Simulation summary

[HSE06] triclinic Na4NiTeO6 (P-1), neutral vacancy on the Ni sublattice (VNi), 48-site supercell, all Δμ = 0 relative to the elemental phases (remark: doubtful: it includes the strain energy of another functional's geometry): formation enthalpy = 5.9 eV
[PBEsol+D3(BJ)] cubic ordered Mg0.75Zn0.25O (P-43m), neutral vacancy on the Zn sublattice (VZn), 32-site supercell, all Δμ = 0 relative to the elemental phases (remark: doubtful: it includes the strain energy of another functional's geometry): formation enthalpy = 6.7 eV